Calculated properties

Formula; Symmetry; Case; Theory; Remark; Result
N penetration into stepped Mo(321); -; the most weakly bound atom of an adsorbed layer of 10.8 N atoms/nm² (6 per cell), with the others left on the surface, from its most stable site up to 2.15 Å deep to that 2.15 to 4.3 Å deep; RPBE + harmonic transition-state theory on rescaled rev-vdW-DF2 geometries and vibrations; "not checked against measurements; metastable, as a structure with another adatom moved lies lower; a whole plane shifted sideways, so it may depend on the slab's size"; "decimal logarithm of the rate constant k in reciprocal seconds at 200 °C -5.3; decimal logarithm of the rate constant k in reciprocal seconds at 300 °C -2.1; decimal logarithm of the rate constant k in reciprocal seconds at 400 °C 0.2"
wurtzite AlN; P63mc; B on Al's site next to C on N's site, charge 0, spin 1/2, about C1 symmetry, nucleus: N with 4 Al at 1.89 to 1.91 Å, 3.03 Å from the atom with the most spin; PBEsol on HSE06 geometries; -; "¹⁴N Fermi contact hyperfine constant 5.29 MHz; ¹⁴N anisotropic hyperfine constant b (A∥ = a + 2b) 3.06 MHz; e²Qq/h (¹⁴N) 0.41 MHz; spin density integrated over the atom's Voronoi cell 0.059 electrons"
amorphous mixed oxide of indium, gallium and zinc in the atomic proportions 2:1:3; -; "Zn atom (bonded to 4 O; 3.53 Å from the defect) (the higher in coupling of 2 such) at an O vacancy (charge 0; the missing O was bonded to 3 In; nearest metals In at 1.9 Å, In at 2.0 Å, In at 2.6 Å, Ga at 2.7 Å and Ga at 3.2 Å)"; LAK on r2SCAN geometries; "such values missed their lab check; a learned potential made the glass; the sign means little, as η is near 1"; C_Q (e²qQ/h) of ⁶⁷Zn 26.2 MHz
Cl/GaAs(110) with 13.3 Cl atoms nm⁻² adsorbed on the originally clean surface; -; removal of one surface atom as AsCl3(g), 1.35 nm² cell; HSE06//r2SCAN+rVV10; "not checked against measurements; a rebuilt layer, which a real surface needn't reach; an upper bound"; minimum removal energy over the sites sampled, any ligands coming from the surface 2.00 eV